Compound & Case & Method & Remark & ⁷¹Ga C_Q [MHz] \\
\hline
InGaZnO4 (amorphous, low density, 5.24 g/cm³) & Ga atom (bonded to 4 O; 3.01 Å from the defect) at an O vacancy holding one H (charge +1; as H on metal; the missing O was bonded to 1 Ga and 2 Zn; nearest metals Ga at 1.9 Å, Zn at 2.1 Å, Zn at 2.2 Å, Zn at 3.0 Å and Ga at 3.0 Å) & HSE06 on r2SCAN geometries & such values missed their lab check; a learned potential made the glass; includes a lasting rearrangement of the glass; the sign means little, as η is near 1 & 15.3 \\